Simulation summary

crystal	system	theory	remark	result
rock-salt MgO with 8 Cd for Mg in 16 formula units	one quasi-random cell, stress-free, space group P1, pseudocubic axes a ≤ b ≤ c	PBEsol	the same calculation in r2SCAN+rVV10 missed its lab check; the gap is narrow, which makes responses unsure	soft-mode dielectric strength normalised to the sum over all polar phonons (E ∥ a) 0.21; b-axis soft-mode contribution normalized to the b-axis ionic dielectric constant 0.14; ratio of the soft-mode dielectric strength to the ionic permittivity along c 0.35
cell of 16 MgO formula units in the NaCl structure with 2 Be substituting for Mg	one quasi-random cell, (001) film clamped to the lattice of TiN, space group P1, pseudocubic axes a ≤ b	r2SCAN+rVV10	this method missed its lab check; r2SCAN+rVV10 missed a lab check of how strain shifts anatase's soft mode	soft-mode dielectric strength normalised to the sum over all polar phonons (E ∥ a) 0.15; ratio of the soft-mode dielectric strength to the ionic permittivity along c 0.20